First-principles data

compound & case & method & remark & result \\
\hline
perovskite SrTiO3 & (111) film at +2% biaxial strain, space group Cc & r2SCAN+rVV10 & not checked against measurements; functionals give different space groups & effective coordination number of Ti 5.6; largest displacement of Ti from its ideal site 0.14 Å; largest displacement of O from its ideal site 0.14 Å \\
rutile-type TiO$_{2}$ with 5 Sn substituted for Ti per 8 formula units & one quasi-random cell, stress-free, space group Imm2 & r2SCAN+rVV10 & not checked against measurements & effective coordination number of Ti 5.8; largest displacement of Ti from its ideal site 0.13 Å; largest displacement of O from its ideal site 0.09 Å \\
TiO$_{2}$:Mg (rutile, 1 Mg_Ti + 1 V_O in 8 f.u.) & lowest-energy configuration found, (110) film coherently strained to SnO$_{2}$, space group P1 & r2SCAN+rVV10 & not checked against measurements; for one orientation of the dopants & effective coordination number of Ti 4.5; largest displacement of Ti from its ideal site 0.45 Å; largest displacement of O from its ideal site 0.31 Å \\
(Ba + Ta)-doped rutile TiO$_{2}$ (8-f.u. cell, Ti sites substituted with 1 Ba and 2 Ta) & lowest-energy config. found, stress = 0, SG Cm & r2SCAN+rVV10 & not checked against measurements; the rutile cell is probably only metastable; the rutile cell is partly reconstructed & effective coordination number of Ti 4.6; largest displacement of Ti from its ideal site 0.78 Å; mean bond length of Ba 2.562 Å; shortest bond of Ba 2.493 Å; effective coordination number of Ba 5.4; largest displacement of Ba from its ideal site 0.66 Å \\